Simulation summary

scandium aluminate [C2/m] / PBE (remark: doubtful) / CBM effective mass 1.44 m_0